Calculated properties

Task: estimate the r2SCAN+rVV10 result for silver nitrite (AgNO₂) (C2, No. 5).
Answer: electron density of states mass 5.9 m_e, effective density of conduction states at 300 K 3.6e+20 per cm³, distance to the next conduction band 3.58 eV, hole mass 1.5 m_e, hole density of states mass 1.6 m_e and effective density of valence states at 300 K 5.1e+19 per cm³

Q: What does r2SCAN+U give for Y2MgNiO6 (R-3)?
A: The electron density of states mass is 5.9 m_e, the effective density of conduction states at 300 K is 3.6e+20 per cm³, the distance to the next conduction band is 0.30 eV, the hole mass is 1.5 m_e, the hole density of states mass is 1.7 m_e and the effective density of valence states at 300 K is 5.3e+19 per cm³.

Task: estimate the r2SCAN+U result for CaLaAgFeO₆ (Pc, No. 7).
Answer: electron density of states mass 3.2 m_e, effective density of conduction states at 300 K 1.4e+20 per cm³, distance to the next conduction band of its spin 0.20 eV, hole mass 7.0 m_e, hole density of states mass 11 m_e and effective density of valence states at 300 K 9e+20 per cm³

Task: estimate the r2SCAN+rVV10 result for Mg₂HgTe₃ (Cc, No. 9).
Answer: electron density of states mass 0.17 m_e, effective density of conduction states at 300 K 1.8e+18 per cm³, distance to the next conduction band 0.52 eV, hole mass 0.80 m_e, hole density of states mass 2.0 m_e and effective density of valence states at 300 K 7.2e+19 per cm³

Q: What does r2SCAN+rVV10 give for KPbSbBr₆ (P3̄1c, No. 163)?
A: The electron density of states mass is 0.74 m_e, the effective density of conduction states at 300 K is 1.6e+19 per cm³, the distance to the next conduction band is 0.07 eV, the hole mass is 21 m_e, the hole density of states mass is 10 m_e and the effective density of valence states at 300 K is 8.1e+20 per cm³.

Task: estimate the r2SCAN+rVV10 result for Rb₂Li₂ThS₄ (C2/m, No. 12).
Answer: electron density of states mass 1.7 m_e, effective density of conduction states at 300 K 5.5e+19 per cm³, distance to the next conduction band 0.85 eV, hole mass 2.7 m_e, hole density of states mass 4.0 m_e and effective density of valence states at 300 K 2e+20 per cm³

Task: estimate the r2SCAN+rVV10 result for C₁₂H₁₄CdI₂N₂ (C2/c, No. 15).
Answer: electron density of states mass 3.8 m_e, effective density of conduction states at 300 K 1.8e+20 per cm³, distance to the next conduction band 0.00 eV, hole mass 4.4 m_e, hole density of states mass 6.1 m_e and effective density of valence states at 300 K 3.8e+20 per cm³

Task: estimate the r2SCAN+rVV10 result for C₁₅H₁₁F₃N₂O₂Pd (Cc, No. 9).
Answer: electron density of states mass 4.1 m_e, effective density of conduction states at 300 K 2.1e+20 per cm³, distance to the next conduction band 0.00 eV, hole mass 4.1 m_e, hole density of states mass 7.8 m_e and effective density of valence states at 300 K 5.4e+20 per cm³

Q: What does r2SCAN+rVV10 give for Li₂Ba₂AsP (P6̄m2, No. 187)?
A: The electron density of states mass is 1.3 m_e, the effective density of conduction states at 300 K is 3.7e+19 per cm³, the distance to the next conduction band is 0.27 eV, the hole mass is 0.58 m_e, the hole density of states mass is 1.1 m_e and the effective density of valence states at 300 K is 2.9e+19 per cm³.

Task: estimate the r2SCAN+rVV10 result for Y₂SiCl₂ (R3̄m, No. 166).
Answer: electron density of states mass 1.8 m_e, effective density of conduction states at 300 K 5.8e+19 per cm³, distance to the next conduction band 2.22 eV, hole mass 0.98 m_e, hole density of states mass 2.4 m_e and effective density of valence states at 300 K 9.4e+19 per cm³

Task: estimate the r2SCAN result for K₃La₃PuO₈ (R3̄m, No. 166).
Answer: electron density of states mass 8.1 m_e, effective density of conduction states at 300 K 5.8e+20 per cm³, distance to the next conduction band of its spin 0.04 eV, distance to the conduction bottom of the other spin 0.95 eV, hole mass 7.5 m_e and hole density of states mass 5.4 m_e

Q: What does r2SCAN+rVV10 give for Tl3DyAc2Te6 (C2/m)?
A: The electron density of states mass is 2.0 m_e, the effective density of conduction states at 300 K is 7.4e+19 per cm³, the distance to the next conduction band is 0.17 eV, the hole mass is 0.28 m_e, the hole density of states mass is 0.26 m_e and the effective density of valence states at 300 K is 3.4e+18 per cm³.